First-principles data

crystal	system	theory	remark	ΔE‡ relative to the separated reactants [eV]	activation energy E_a referenced to the adsorbed state [eV]	shift of the transition-state energy by the inhibitor, inhibited less uninhibited surface, each at its best site [eV]
bare W(110)	reaction Hf(MeCp)2Me2 → C14H19Hf* + H* (by C-H scission; Hf(MeCp)2Me2 = dimethylbis(methylcyclopentadienyl)hafnium) at a full inhibitor layer of bis(dimethylamino)dimethylsilane (bound by SiMe2(NMe2)2 → SiC4H12N* + C2H6N*; 1.3 per nm²), less one molecule per cell,, 1.48 nm² cell	r2SCAN+rVV10	not checked against measurements; a higher saddle may lie on the way	-1.71	0.23	0.88